Compound, Space group, System, Functional, Result
trigonal TiAs₂O₆F₂, P-3, lattice fixed to that of TiP₂O₆F₂, r²SCAN, computed E_g 3.81 eV
tetragonal B₅N₄Sb, I-4m2, -, HSE, "near-Fermi-level density of states (DOS, window half-width ≈ 0.2 eV) 0.064 states/eV per atom"